Simulation summary

SiO₂ (space group I-4), (110) surface, slab thickness = 12.5 Å by DFT-LDA (remark: doubtful: it includes the strain energy of another functional's geometry) -> surface formation energy 1.8 J m-2; vs lab value: SiO2 (phase not stated): mean surface energy = 0.2577 J/m² (powder, filler surface in air, sum of dispersion and polar components, gravimetric wetting measurement)
ScInSi₂O₇ (space group C2), Sn substituting for In, substituted fraction x = 1/4 by GGA-PBE (remark: doubtful: it includes the strain energy of another functional's geometry) -> energy of substitution 1.2 eV
InGa₄AlN₆ (space group Cm) by HSE06@PBE -> theoretical largest E_g near the Fermi energy 2.780 eV, theoretical gap between the highest occupied and lowest unoccupied levels 2.780 eV
ZnSiH₆ (space group Imma) by WC -> theoretical largest E_g near the Fermi energy 1.171 eV, theoretical gap between the highest occupied and lowest unoccupied levels 1.171 eV
CoAuCuIn (space group F-43m), (110) surface, slab thickness = 6.4 Å by AM05 (remark: doubtful) -> magnetic moment per atom 0.3 Bohr magnetons per atom
Hf3CN2 (space group P-3m1) by GGA-PBE -> length of lattice vector a 3.243 Å, lattice constant c 7.925 Å, mass density 13.24 g cm⁻³, mean nearest-neighbour distance 2.272 Å, minimum distance between any two atoms 2.266 Å
In₂GaAl₃P₆ (space group P31m) by PBE+D3(BJ) -> theoretical energy gap 1.5 eV
Pd₄S (space group P-42₁c), (100) surface, slab thickness = 5.2 Å by vdW-DF-cx -> density of states within about 0.2 eV of the Fermi energy 1.079 states/eV per atom
Nb₂WMo (space group P2/m), Sc substituting for Nb, 25% Sc-doped by r²SCAN -> density of states within about 0.4 eV of the Fermi energy 0.892 states/eV per atom
RhAl₅ (space group Amm2), neutral Rh vacancy defect, 36-atom cell, Rh-rich growth conditions by PET-OMAD-S (machine-learned potential) -> formation energy 2.9 eV
BiSb₃O₄Br₄, Si substituting for Sb (site 2 of 2) in a sheet, substituted fraction x = 1/6 by HSE03 (remark: doubtful) -> work function 4.5 eV
B2 YRh by GGA-PBE (remark: doubtful: the k-mesh, or the interpolation on it, may be too coarse) -> density of states within about 0.4 eV of the Fermi energy 0.521 states/eV per atom
SnSiGe2 (space group I-42d), (110) surface, 4.2 Å film, hydrogen-capped by PET-OMAD-S (machine-learned potential) -> γ (relative to bulk and molecular H₂) 0.305 J m-2
NaLiLa₂Ti₄O₁₂ (space group I4/mmm) by GGA-PBEsol (remark: doubtful) -> effective mass of electrons 0.60 m_0
Na2AgIn3S6 (space group C2/m), (010) surface, 17.0 Å film by r²SCAN -> VBM depth below vacuum 5.2 eV
Fe2Si (space group I4/mmm), (001) surface, 4.4 Å film by GGA-PBEsol -> magnetic moment per atom 1.3 Bohr magnetons per atom
β-HfNI, Zr substituting for Hf, substituted fraction x = 1/8 by BLYP (remark: doubtful: it includes the strain energy of another functional's geometry) -> energy of substitution -0.1 eV
TiGe (space group P6₃/mmc), (0001) surface, slab thickness = 15.2 Å by GGA-PBE -> surface formation energy 1.2 J m-2
WO₂ (space group P2₁/c) by GGA-PBEsol -> density of states within about 0.4 eV of the Fermi energy 0.217 states/eV per atom
SnSi₄C₅ (space group P3m1), neutral C vacancy defect (site 4 of 5), 30-atom host supercell by PW91 (remark: doubtful) -> total spin moment m_s of the cell 0.126 μ_B, maximum local spin moment 0.034 μ_B
Ga₂Al₃As₅ (space group Cm) by PET-OMat-S (machine-learned potential) -> incompressibility 64 GPa
InAlO3 (space group C2/m), (100) surface, 18.9 Å film by GGA-PBE -> theoretical energy gap 2.6 eV
InAl4Sb5 (space group R3m), (11-20) surface, 4.5 Å film by r²SCAN -> VBM depth below vacuum 5.3 eV
LaNiBN (space group P4/nmm), Zn substituting for Ni, substituted fraction x = 1/8 by GGA-PBE -> energy of substitution 1.2 eV